First-principles data

[r2SCAN] ZnLaSi2 (I4_1/amd, no. 141): E_form = -0.53 eV/atom
[r2SCAN] Mo2V7 (C2/m, no. 12): E_form = -0.07 eV/atom
[r²SCAN+U] SrLa3Mn4O12 (Im-3m): E_form = -2.90 eV/atom
[r²SCAN+rVV10] C9H8N2S5 (P-1, no. 2): E_form = 0.09 eV/atom